{"compound": "ferroelectric orthorhombic hafnium dioxide", "system": "oxygen vacancy paired with a substitutional magnesium impurity at the hafnium site, charge +1, spin 1/2, on the O site with 3 Hf at a mean 2.10 Å, about C1 symmetry, nucleus: Hf with 7 O at 2.09 to 2.21 Å, 2.14 Å from the atom with the most spin", "method": "r2SCAN on HSE06 geometries", "remark": "this charge is never the stable one; the electron may be partly the host's own", "local spin population from Voronoi analysis [electrons]": -0.013}
{"compound": "ordered Ga0.75Al0.25P", "space_group": "P-43m", "system": "substitutional titanium impurity at the aluminum site, an ordered alloy", "method": "r2SCAN with HSE06 band edges", "remark": "such peaks were too low in GaN; this method missed its lab check on levels", "peak emission energy Eem for electron capture at charge +1 (if radiative) [eV]": 1.17}
{"compound": "the gas-phase ligand exchange SiHCl3 + SiF4 → SiCl3F + SiHF3", "method": "ωB97X-D3(BJ)", "singlet TS entropy relative to isolated reactants (T = 298 K, p = 1 bar) [J/(mol K)]": -157.4, "zero-point energy correction to the activation enthalpy from separated reactants (singlet pathway) [kJ/mol]": 2.4}
{"compound": "dissociation of adsorbed CH3CH(CH3)OH into CH3C(CH3)OH* and H* on Ir(111) bearing 1.9 hexafluoroacetylacetonate per nm²", "system": "1.61 nm² cell, hfac: hexafluoroacetylacetonate", "method": "harmonic transition-state theory on rev-vdW-DF2", "remark": "this method missed its lab check on clean surfaces' barriers; the barrier may be too low, as DFT didn't follow the whole path; any barrier to entering the layer is left out; may be too fast, as any rise to the separated fragments isn't counted", "log₁₀ of the reaction probability per gas-surface collision at 300 °C, without blocking by the layer": -0.2}
{"compound": "pristine (110) surface of rutile SnO2", "system": "ordered monolayer of the carboxylic acid C3H6O2 (R-COOH → RCOO* + H*, R = ethyl, H* on a surface anion)", "method": "optB88-vdW on rev-vdW-DF2 geometries", "remark": "not checked against measurements; sensitive to the slab's thickness; a small difference, which magnifies errors; at one density or more, not every molecule is bonded to the surface; at one density or more, protons moved, so the layer isn't quite the equation's product", "energy change per molecule added on taking the packing density from 3.11 to 4.66 per nm² (negative if energy is released) [eV]": -1.0}
{"compound": "H transfer from adsorbed SiH4 to the surface, leaving adsorbed SiH3, on Si-terminated C54-TiSi2(111) already bearing 3.7 N(CH3)2 per square nanometer", "system": "1.36 nm² cell", "method": "harmonic transition-state theory on optB88-vdW//rev-vdW-DF2", "remark": "the same calculation in rev-vdW-DF2 missed its lab check on clean surfaces' barriers; the barrier may be far too high, as the top wasn't joined to the reactant; any barrier to entering the layer is left out; no saddle, as the path falls straight to the products", "log₁₀ of the reaction probability per gas-surface collision at 300 °C, without blocking by the layer": -6.1}
{"compound": "gaseous OsCl4", "system": "name: osmium tetrachloride", "method": "binary-encounter-Bethe (BEB) theory on G0W0 levels//ωB97X-D3(BJ)", "remark": "not checked against measurements; a ground state's spin is unsure", "maximum total electron-impact ionization cross section [Å²]": 19.0, "electron ionization (EI) cross-section peak energy [eV]": 70}
{"compound": "bixbyite yttrium(III) oxide", "system": "substitutional zirconium impurity at the yttrium site paired with a substitutional calcium impurity at the yttrium site, in its lowest form at each charge", "method": "HSEsol", "remark": "not checked against measurements", "relaxation volume in charge state +1 with the Fermi level at the valence band maximum [Å^3]": -4.0, "trace of the relaxation volume tensor for q = +1, EF at the CBM [Å^3]": 0.3}
{"compound": "interstitial Sn in amorphous Ta4N", "system": "relaxed from the largest voids, mean over sites", "method": "RPBE on r2SCAN geometries", "remark": "not checked against measurements; a learned potential made the glass", "solution energy relative to bulk Sn [eV]": 0.26}
{"compound": "Si-rich hydrogenated amorphous silicon nitride (a-SiN:H, 13 at.% H, Si52N56H16 supercell)", "system": "one Ar atom, at one cell's bottleneck, in a ring of 6 Si and 4 N atoms, centred 1.06 Å from the nearest atom of the undisturbed glass, closest contact Ar to H 2.13 Å", "method": "rev-vdW-DF2 on r2SCAN+rVV10 geometries", "remark": "not checked against measurements; the glass is a bond-switching model", "permeation barrier (highest point on the lowest-barrier path through the glass, relative to the free gas) [eV]": 5.31, "energy barrier for diffusion along the easiest path through the glass (highest point minus lowest-energy site) [eV]": 4.90}
{"compound": "cobalt metal", "space_group": "P63/mmc", "system": "A-B-A-B sequence of close-packed steps on the (0001)-oriented surface, unreconstructed, one layer high, from the vicinal (01-14) surface with terraces 4.2 Å wide, with two sorts of step in turn, for the Co atom with 9 neighbours within 2.92 Å", "method": "DFT-PBEsol", "z − z_bulk (z along the outward normal of the vicinal surface) [Å]": -0.04, "average change from bulk in the lengths of bonds to neighboring atoms [%]": -1.2, "εd − EF (occupied states only) [eV]": -2.06, "magnetic moment on the atom [Bohr magnetons]": 1.70}
{"compound": "gaseous CoCp(CO)(NMe3)", "system": "name: carbonyl(cyclopentadienyl)(trimethylamine)cobalt", "method": "ωB97M-V without VV10//ωB97X-D3(BJ)", "remark": "not checked against measurements; a ground state's spin is unsure", "mean electronic polarisability at zero frequency [Å^3]": 21.3}